{"formula": "Li2HgS2", "sg": "I4/mmm", "xc": "PBEsol", "E_form [eV per atom]": -0.80}